Simulation summary

When a neutral Mg monovacancy (7-fold site) in Mg$_{4}$PdAg$_{2}$ in No. 166 (28-atom cell, from the pure elements) is calculated with MACE-MPA-0 (machine-learned potential), the energy of formation is 1.6 eV. We ran PET-OMat-S (machine-learned potential) on a neutral Be monovacancy in Sr$_{3}$BeN$_{2}$O in No. 123 (28-atom cell, from the pure elements) and found that its energy of formation is 4.7 eV. When a neutral As vacancy (7-fold site) in HfZrTiPd2Ni2As4 in Pm (44-atom cell, from the pure elements) is calculated with AM05 (remark: doubtful: it includes the strain energy of another functional's geometry), the energy of formation is 3.4 eV. We ran LDA on a neutral Al vacancy in LaYGa2Al2 in P-3m1 (24-atom cell, from the pure elements) (remark: doubtful: it includes the strain energy of another functional's geometry) and found that its energy of formation is 2.0 eV. We ran SCAN on a neutral Bi vacancy in BiSbTe in Pnma (24-atom cell, from the pure elements) (remark: doubtful: it includes the strain energy of another functional's geometry) and found that its energy of formation is 1.2 eV. When a neutral Se vacancy (site 2 of 4) in WMo3Se8 in Imm2 (24-atom cell, from the pure elements) is calculated with HSE06 (remark: doubtful: it includes the strain energy of another functional's geometry), the energy of formation is 3.2 eV. When a neutral Sr monovacancy in SrYAgSe$_{3}$ in No. 11 (24-atom cell, from the pure elements) is calculated with PBEsol, the energy of formation is 5.6 eV. When a neutral Y vacancy (3-fold site) in Y5Pd2Ag in Fmmm (32-atom cell, from the pure elements) is calculated with PBEsol, the energy of formation is 1.9 eV. When a neutral Zr monovacancy in Mg$_{3}$Zr in No. 123 (48-atom cell, Zr-rich) is calculated with HSE06 (remark: doubtful: it includes the strain energy of another functional's geometry), the energy of formation is 2.0 eV. We ran HSE06 on neutral antisite Sb on the Al sublattice (next to 4 As) in GaAlAsSb in No. 115 (32-atom cell, from the pure elements) (remark: doubtful: it includes the strain energy of another functional's geometry) and found that its energy of formation is 2.9 eV. When neutral Cu at an interstitial site in Sc$_{2}$Te$_{3}$ in No. 2 (30-atom cell, Te-rich) is calculated with LDA (remark: doubtful: it includes the strain energy of another functional's geometry), the energy of formation is 0.4 eV. When a neutral C monovacancy (site 2 of 3) in Zr$_{6}$C$_{5}$O in No. 12 (36-atom cell, from the pure elements) is calculated with r2SCAN, the energy of formation is 1.9 eV. We ran r2SCAN on a neutral Ag monovacancy in Nb$_{4}$AgSnC$_{2}$ in No. 187 (32-atom cell, from the pure elements) and found that its energy of formation is 1.7 eV. When a neutral Cl vacancy in Li2TlBiCl6 in R-3 (30-atom cell, from the pure elements) is calculated with HSE06, the energy of formation is 2.7 eV. We ran r2SCAN on neutral antisite Sn on the In sublattice (site 3 of 4) in In$_{9}$Sn$_{2}$Bi in No. 123 (24-atom cell, from the pure elements) and found that its energy of formation is 0.2 eV. We ran PET-OMAD-S (machine-learned potential) on neutral antisite Nb on the Mo sublattice (Nb_Mo) (site 1 of 2) in Mo2NbReS8 in #25 (24-atom supercell, referenced to the pure elements) (remark: doubtful: it includes the strain energy of another functional's geometry) and found that its energy of formation is -1.7 eV.